DFT results

## PtSn4 (Ccce), (001) surface, 6.4 Å film
PET-OMat-S (machine-learned potential) results
surface formation energy: 0.54 J m-2

## ordered InSe0.5S0.5 (#164), free-standing 2D crystal, N = 3 layers
r2SCAN+D4 results
remark: doubtful
electron affinity (EA): 4.56 eV

## MgZnO2 (P3m1)
rigid-ion Morse (force field) results
volume: 11.8 Å³/atom

## LiGaCl4 (C2/m), sheet, 2 layers
PBE+D3(BJ) results
electron affinity (EA): 4.47 eV

## BaNbO6ScSr (#129)
PBEsol0 results
calculated E_gap: 2.73 eV

## CoIr3 (#44)
MACE-MPA-0 (machine-learned potential) results
ΔHf: 0.03 eV/atom

## Ca5Sr (#12)
GGA-PBE results
DOS within ~0.4 eV of EF: 1.211 states/eV per atom

## MoNi (#123), (101) slab, 8.6 Å thick
GGA-PBEsol results
workfunction: 4.94 eV

## AlLaO6Y2 (#146)
MACE-MPA-0+D3(BJ) (machine-learned potential) results
ΔHf: -3.47 eV/atom

## NaCl-type SeSn, (001) slab, 9.1 Å thick
r²SCAN results
calculated lowest direct bandgap: 0.510 eV
measured: bulk SeSn (orthorhombic, Pnma): smallest direct gap 1.2 eV (300 K)

## W2Mo (Cmmm), (010) surface, 19.1 Å film
r²SCAN results
DOS within ~0.2 eV of EF: 0.795 states/eV per atom

## ordered Sn0.5Si0.5O2 (#69)
GGA-PBEsol results
volume: 22.9 Å³/atom

## NiAs-type CrTe (#194), (11-20) slab, 8.1 Å thick
HSE results
remark: doubtful: this k-mesh is coarse for a metal
workfunction: 4.44 eV

## ordered Ba0.5Sr0.5TiO3 (#38)
HSE03 results
calculated widest band gap in the vicinity of the Fermi level: 2.971 eV
calculated energy separation between the highest filled and lowest empty states: 2.971 eV
measured: Ba0.5Sr0.5TiO3 (alloy, Pm-3m): optical gap 3.96 eV (film)

## stishovite (SiO2) (P42/mnm), (110) surface, 11.8 Å film
GGA-PBEsol results
electron affinity (EA): 4.11 eV
measured: SiO2 (amorphous): electron affinity 0.9 eV (300 K, approximate)

## Si2TaY (#26)
GGA-PBEsol results
ΔHf: -0.61 eV/atom

## Ca2P (#166), (10-11) slab, 14.2 Å thick
GGA-PBEsol results
surface formation energy: 0.57 J m-2

## ordered Cd0.25Hg0.75Se0.25S0.25Te0.5 (#8)
GGA-PBE results
ΔHf: -0.23 eV/atom

## As2In6P3Sb (#157), (10-10) slab, 13.0 Å thick
r²SCAN results
ionization potential: 5.15 eV

## Ge2SeSnTe2 (#156), arsenic dopant on a tellurium site (As_Te) (3-fold site), on 1 of 8 sublattice sites
GGA-PBE results
calculated widest band gap in the vicinity of the Fermi level: 0.359 eV
calculated energy separation between the highest filled and lowest empty states: 0.000 eV

## CdMg2O3 (#71), (010) slab, 8.9 Å thick
rVV10 results
remark: doubtful: it includes the strain energy of another functional's geometry
surface formation energy: 0.82 J m-2

## BiNi3Sn3 (#8), (010) slab, 10.2 Å thick
r²SCAN results
mean nearest-neighbour distance: 2.573 angstrom
film thickness measured between the outermost atomic centers: 8.580 angstrom
min. internuclear distance: 2.494 angstrom

## Ca3BN3 (P4/mmm), (110) surface, 12.6 Å film
optB88-vdW results
ionization potential: 2.61 eV

## bcc Ta, (001) slab, 6.6 Å thick
revPBE+SOC results
calculated E_gap: 0.00 eV
measured: bulk Ta (Im-3m): band gap 0 eV (a metal, no gap)

## Cs2PdHgI6 (I4/mmm), neutral Hg vacancy, 40-atom cell
GGA-PBE results
mean radial displacement of the defect's first coordination shell (positive outward): 0.649 angstrom
maximum host-atom displacement Δr_max: 0.649 angstrom

## ordered Ge1.5Si1.5N4 (#174), indium dopant on a germanium site (In_Ge), on 1 of 6 sublattice sites
GGA-PBEsol results
remark: doubtful: the moment doesn't fit the electron count, so bands are partly filled on this k-mesh
net μ_spin per cell: 0.669 μ_B
largest local magnetic moment (spin contribution): 0.193 μ_B

## ordered In0.2Ga0.8P0.6As0.4 (#8), (010) slab, 7.9 Å thick
r²SCAN results
electron affinity (EA): 4.00 eV

## ordered Sn1.5Ge1.5N4 (#174)
r²SCAN results
cell length a: 8.444 angstrom
c: 3.249 angstrom

## Zr4N4Cl3Br, sheet
r²SCAN results
remark: doubtful
electron affinity (EA): 4.57 eV

## Ba2LaO6Sb (#12), (010) slab, 6.1 Å thick
GGA-PBEsol results
ionization potential: 4.56 eV

## cubic F2Sr (#225), (110) slab, 4.1 Å thick
r²SCAN results
ionization potential: 7.40 eV
measured: F2Sr (Fm-3m): ionisation energy 10.96 eV (printed as work function, Fermi energy plus half the gap)

## ordered Ta0.5Nb0.5As0.5P0.5 (#44)
GGA-PBE results
DOS within ~0.4 eV of EF: 0.224 states/eV per atom